Simulation summary

When Ni on Si's site in diamond cubic Si in Fd-3m (charge -2, spin 1, about C3v symmetry, nucleus: Si with 4 Si at 2.36 to 2.37 Å, 3.8 Å from the atom with the most spin, mean of 6 alike) is calculated with DFT-HSE06 (remark: the isotropic part lacks core polarization), the smallest-magnitude principal value of the ²⁹Si hyperfine tensor is -12.0 MHz, the ²⁹Si hyperfine parameter A2 (principal values ordered by magnitude) is -12.6 MHz and the largest-magnitude principal component of A(²⁹Si) is -16.6 MHz.